At the r2SCAN with HSE06 band edges level, a Ba self-interstitial (Ba(i)) in Ba2Sn (space group Pnma) (in the growth that favours it most) shows a formation energy at the VBM for charge state +2 of 0.88 eV, a formation energy at the VBM for charge state +1 of 1.23 eV and a formation energy at the VBM for charge state 0 of 1.59 eV.